Computed values

Calculations on cleavage through a sheet of Sb on Cu sites in the (100) plane of Cu (Fm-3m) (3.92 Sb per nm² or 1 per 4 primitive cells of the plane, neutral cell, cut between atomic planes 1.79 Å apart) with PBEsol on rescaled r²SCAN geometries (remark: not checked against measurements) yield a rigid ΔW_sep per Sb atom (doped minus pure crystal) of -1.34 eV, a peak cohesive stress in unrelaxed cleavage, approximated by the stress at r2SCAN's peak-stress opening of 19.7 GPa and a peak traction change Δσ_max/σ_max,0 relative to the pure crystal (estimated at the r²SCAN peak opening) of -21.0 %.